When an In_Al center (next to 2 Ni and 6 Ru) in Ru6NiAl7 (No. 148) (on 1 of 14 sublattice sites) is calculated with PBEsol, the density of electronic states g(E) within roughly 0.4 eV on either side of the Fermi level is 0.705 states/eV per atom.